DFT results

Calculations on OsZn6Mg47N36 (space group P-6) with HSE yield a calculated band gap of 1.2 eV. Calculations on RbY2AgSe4 (space group Cmcm) with HSE yield a calculated band gap of 2.0 eV. With r²SCAN, we obtain for Ti3Bi4O12 (space group Cc) a calculated band gap of 2.8 eV. Experiment gives Ti3Bi4O12 (phase not stated) a band gap of 3.2 eV. With HSE, we obtain for BaSiO3 (space group Pnma) a calculated band gap of 5.3 eV. With r²SCAN, we obtain for Tl4P2O7 (space group C2/c) (without spin polarization) a calculated band gap of 3.2 eV. With evGW0, we obtain for WSi2N4 (space group R3m) a calculated band gap of 2.8 eV. Calculations on Ba2CdAs2 (space group Pmmn) with r²SCAN yield a calculated band gap of 0.7 eV. Calculations on Ta2Ba4O9 (space group P321) with HSE yield a calculated band gap of 5.7 eV.